Computed values

With HSE, we obtain for P on N's site next to a vacancy of N in wurtzite GaN (space group P63mc) (charge 0, spin 1/2, about Cs symmetry, nucleus: Ga with 4 N at 1.94 to 1.96 Å, 5.57 Å from the atom with the most spin, mean of 2 alike) (remark: the isotropic part lacks core polarization) an isotropic ⁶⁹Ga hyperfine coupling a of 35.7 MHz and an axial ⁶⁹Ga hyperfine coupling b (A∥ = a + 2b) of 1.76 MHz.
With r2SCAN on HSE06 geometries, we obtain for Si on Ga's site next to a vacancy of Zn in InGaZnO4 (space group P2/m) (Ga and Zn ordered in rows, charge 0, spin 1/2, about C1 symmetry, nucleus: Ga with 4 O at 1.83 to 1.88 Å, 2.45 Å from the atom with the most spin) (remark: this charge is never the stable one; the isotropic part lacks core polarization; in a test radical the isotropic part was over 25% off the all-electron value) an isotropic ⁶⁹Ga hyperfine coupling a of -49.9 MHz and an axial ⁶⁹Ga hyperfine coupling b (A∥ = a + 2b) of 0.85 MHz.
With PBEsol on HSE06 geometries, we obtain for Ga on the As site (Ga(As)) in zinc-blende GaAs (space group F-43m) (charge +1, spin 3/2, about Td symmetry, nucleus: Ga with 3 As at 2.44 Å and 1 Ga at 2.56 Å, 2.56 Å from the atom with the most spin, mean of 4 alike) (remark: the ground state is unsure; the isotropic part lacks core polarization) an isotropic ⁶⁹Ga hyperfine coupling a of 67.0 MHz and an axial ⁶⁹Ga hyperfine coupling b (A∥ = a + 2b) of 16.4 MHz.
Calculations on P substituting for O (P(O)) in beta-Ga2O3 (charge 0, spin 1/2, on the O site with 3 Ga at a mean 1.91 Å, about Cs symmetry, nucleus: Ga with 4 O at 1.84 to 1.87 Å, 3.06 Å from the atom with the most spin, mean of 2 alike) with PBEsol on HSE06 geometries (remark: this charge is never the stable one; the isotropic part lacks core polarization) yield an isotropic ⁶⁹Ga hyperfine coupling a of -18.7 MHz and an axial ⁶⁹Ga hyperfine coupling b (A∥ = a + 2b) of 1.35 MHz.